Calculated properties

| formula | case | theory | remark | Ta 4f7/2 BE (vs. E$_{F}$, one-point calibration to experiment) [eV] |
|---|---|---|---|---|
| clean cubic TaN(100) in a distorted geometry | surface Ta atom (bonded to 5 N, and to F of the adsorbate; 0.5 Å below the adsorbate-free surface's top heavy atom; one of 2 alike) beside reacted CF2 (split into C (on N and Ta) and 2 × F (on Ta)), coverage 0.65 per nm² | RPBE ΔSCF on r2SCAN+rVV10 geometries | its lab check passed, but had no case like this; the thin slab distorts; the surface is metastable, as it has a lower form; the slab is probably too thin, so it may be 0.4 eV off; its calibration, in a metal, may not carry over; other products may be lower | 24.17 |